First-principles data

compound & system & method & d_avg(Nd–O) [angstrom] & d_avg(Nd–B) [angstrom] & shortest intermolecular hydrogen–hydrogen contact distance [angstrom] & intermolecular d_min(C···H) [angstrom] & intermolecular d_min(B···H) [angstrom] \\
\hline
solid Nd(C2H12B2N)3(thf) (C2H12B2N has SMILES [BH3-][N+]([BH3-])(C)C) & molecular crystal, space group Pca21, 8 formula units per primitive cell, an ordered model of a disordered crystal & rev-vdW-DF2 & 2.514 & 2.868 & 1.91 & 2.70 & 2.89 \\